DFT results

1. WO3 (P4/nmm), +3% shear strain between [001] and [110]: GGA-PBE (remark: doubtful) minimum first-shell distance around W 1.769 Å
2. Fe$_2$Co$_3$Ni$_3$ (P-4m2, tetragonal): EAM (force field) volume per atom 11.2 Å³ per atom
3. HfAgGe (P-62m, hexagonal), under 2 GPa: GGA-PBE average DOS within approximately ±0.2 eV of the Fermi level 0.620 states/eV per atom
4. Li$_{12}$Mn$_4$SO$_{11}$ (Amm2, orthorhombic): GGA-PBEsol (remark: not the ground state; doubtful) largest local magnetic moment (spin contribution) 2.893 Bohr magnetons